According to PBEsol ΔSCF on r²SCAN+rVV10 geometries, an F atom (bonded to 2 La of the surface) of reacted F2 (split into 2 × F (on La)) on adsorbate-free hexagonal La2O3(0001) (surface coverage 0.83 nm⁻²) (remark: its lab check passed, but had no case like this; other products may be lower; a little less sure, as it converged slowly) has a core-level F 1s binding energy (from the vacuum level of the adsorbate-free surface, calibrated to one measured line) of 688.30 eV.

According to RPBE, Na/Mo(110) (single adatom) (remark: the same calculation in r2SCAN+rVV10 missed its lab check on metal adatoms) has an adsorption energy from the free atom (negative if bound) of -1.843 eV.

At the r2SCAN meta-GGA level, an interstitial Fe atom in magnesium aluminum oxide spinel (Fd-3m) shows a Bader charge of the Fe atom (defect charge +3) of 1.82 e, a Bader charge of the Fe atom (defect charge +2) of 1.32 e, a Bader charge of the Fe atom (defect charge +1) of 0.72 e, a Bader charge of the Fe atom (defect charge 0) of -0.10 e and a Bader charge of the Fe atom (defect charge -1) of -0.68 e.

According to ωB97M-V//r²SCAN+rVV10, the ligand transfer F* + Zn(CH3)2 → CH3* + ZnF(CH3), which hands CH3 to a top Ga atom (originally bonded to 3 F and 2 O) on fluorinated β-Ga2O3(010) with 11.6 F/nm² (1.37 nm^2 surface supercell) (remark: r2SCAN+rVV10 missed its lab check on barriers; no saddle was found; the product has a lower form; the surface is metastable, as it has a lower form) has an overall barrier (largest rise from any state to a later one, desorption included) of 2.31 eV.

At the rev-vdW-DF2 level, the band of the Ge-O stretch of OH bonded to Ge (3 modes per cell) at the reacting site before the step O-H* + Hf(NEtMe)4 → O-Hf(NEtMe)3* + HNEtMe on Ge(100)-2×1 saturated with one OH and one H per dimer (OH groups aligned on one side of the row) (supercell cross-section 1.3 nm²) (remark: not checked against measurements) shows an infrared intensity (per cell, field normal to the surface) of 68 km/mol.

According to PBEsol on HSE06 geometries, Hf on Y's site next to interstitial H in cubic Y2O3 (Ia-3) (charge -1, spin 1/2, on the Y site with 6 O at a mean 2.28 Å, about C1 symmetry, nucleus: Hf with 6 O at 2.06 to 2.14 Å, part of the defect, 3.52 Å from the atom with the most spin) (remark: hardly checked against measurements for such a metal; the isotropic part lacks core polarization) has an isotropic ¹⁷⁷Hf hyperfine coupling a of 22.4 MHz and an axial ¹⁷⁷Hf hyperfine coupling b (A∥ = a + 2b) of 0.18 MHz.

At the PBEsol on HSE06 geometries level, F on O's site next to interstitial F in monoclinic ZrO2 (P21/c) (charge -1, spin 1/2, on the O site with 3 Zr at a mean 2.09 Å, about C1 symmetry, nucleus: O with 4 Zr at 2.17 to 2.30 Å, 2.19 Å from the atom with the most spin) shows an isotropic ¹⁷O hyperfine coupling a of 2.17 MHz, an axial ¹⁷O hyperfine coupling b (A∥ = a + 2b) of -3.60 MHz, a quadrupole coupling eQVzz/h of ¹⁷O of -0.22 MHz and a net spin on the atom (in its Voronoi cell) of 0.045 electrons.

At the r²SCAN+rVV10 level, polar o-phase HfO2 (Pca21, No. 29) with Se at an anion-site fraction of 3.12% (relaxed lattice, Hf32O62Se2 simulation cell) (remark: not checked against measurements) shows a lattice constant a of 5.271 Å, a lattice constant b of 5.064 Å and a lattice constant c of 5.067 Å.